DFT results

[r²SCAN with HSE06 band edges] KNa2O2H in I4mm, No. 107, substitutional Mg impurity at the Na site, in the growth that favours it most: ΔE_f(q = +1) with the Fermi energy at the VBM = -1.71 eV, ΔE_f(q = 0) with the Fermi energy at the VBM = 2.09 eV
[r²SCAN+rVV10 with HSE06 band edges] stannite SnHgCu2Te4, substitutional La impurity at the Hg site, in the growth that favours it most: ΔE_f(q = +1) with the Fermi energy at the VBM = 1.51 eV, ΔE_f(q = 0) with the Fermi energy at the VBM = 1.89 eV, ΔE_f(q = -1) with the Fermi energy at the VBM = 2.93 eV
[r²SCAN with HSE06 band edges] Ag5YSr2S6 in C2/m, No. 12, S vacancy, site 4i at 0.16 0 0.11, in the growth that favours it most: ΔE_f(q = +2) with the Fermi energy at the VBM = 0.44 eV, ΔE_f(q = +1) with the Fermi energy at the VBM = 1.14 eV, ΔE_f(q = 0) with the Fermi energy at the VBM = 1.50 eV, ΔE_f(q = -1) with the Fermi energy at the VBM = 3.78 eV, ΔE_f(q = -2) with the Fermi energy at the VBM = 6.20 eV
[r²SCAN+rVV10 with HSE06 band edges] ordered In0.875Al0.125P in F-43m, No. 216, P-on-Al antisite defect, in the growth that favours it most: ΔE_f(q = +2) with the Fermi energy at the VBM = 0.21 eV, ΔE_f(q = +1) with the Fermi energy at the VBM = 0.94 eV, ΔE_f(q = 0) with the Fermi energy at the VBM = 1.89 eV, ΔE_f(q = -1) with the Fermi energy at the VBM = 3.51 eV, ΔE_f(q = -2) with the Fermi energy at the VBM = 5.58 eV